Simulation summary

amorphous Fe46Co35Hf10Zr9; r2SCAN meta-GGA (remark: a learned potential made the glass; some cells are partly ordered); harmonic heat capacity (500 K) 0.334 J/(g K); harmonic heat capacity (600 K) 0.337 J/(g K)